Calculated properties

Calculations on strontium scandium oxide (Sr2Sc2O5) in P4/mmm, tetragonal with DD-RSH-CAM yield a theoretical lowest direct band-gap energy E_dir of 4.810 eV.
With PBEsol, we obtain for cesium rhodium selenide (CsRhSe2) in R-3m, rhombohedral a theoretical lowest direct band-gap energy E_dir of 0.873 eV.
With PBEsol0, we obtain for NaAg3HfTe4 in P-43m (+0.8% uniaxial strain along [001]) a theoretical lowest direct band-gap energy E_dir of 3.564 eV.
With HSE06+D3, we obtain for C6H14N4O4S2 in P-1 (at 2 GPa) a theoretical lowest direct band-gap energy E_dir of 3.652 eV.
With AM05, we obtain for zinc nitride (ZnN6) in C2, monoclinic (-3% isotropic strain within the (001) plane) a theoretical lowest direct band-gap energy E_dir of 3.612 eV.
Calculations on radium strontium aluminum arsenide (Ra2SrAl2As4) in C2/m, monoclinic with sX-LDA yield a theoretical lowest direct band-gap energy E_dir of 0.512 eV.
With N12-SX, we obtain for lead tin magnesium telluride (Pb3SnMgTe5) in R3m, rhombohedral a theoretical lowest direct band-gap energy E_dir of 1.012 eV.
Calculations on cadmium zirconium oxide (Cd2Zr3O8) in C2/m, monoclinic (+1.5% isotropic strain within the (010) plane) with MGGAC yield a theoretical lowest direct band-gap energy E_dir of 4.036 eV.
With r2SCAN, we obtain for RbMg4PAs2 in P4/mmm, tetragonal a theoretical lowest direct band-gap energy E_dir of 1.772 eV.
With DD-PBE0, we obtain for gallium aluminum phosphide (GaAl2P3) in Cc, monoclinic (+2% strain along the [100] axis, no transverse cell relaxation) a theoretical lowest direct band-gap energy E_dir of 2.582 eV.
Calculations on Li5HF4 in R-3m, rhombohedral (+1.5% isotropic strain within the (0001) plane) with HSE06 yield a theoretical lowest direct band-gap energy E_dir of 7.023 eV, a m_h* (harmonic average over directions) of 1.462 m_e, an energy difference ΔE with respect to the unstrained lattice of 1.378 meV atom⁻¹ and an average in-plane stress (tensile positive) of 2.327 GPa.
Calculations on NaCaLuH6 in P-6 (+1.6% biaxial strain in the (11-20) plane, other dimensions held) with MN15 yield a theoretical lowest direct band-gap energy E_dir of 6.510 eV.